First-principles data

According to r2SCAN+rVV10 with HSE06 band edges, Pnnm FeAs2(010) on Fd-3m Si(110), fit 2 has a barrier height for holes going from FeAs2 to Si of -0.636 eV and a barrier height for electrons going from Si to FeAs2 of -0.428 eV.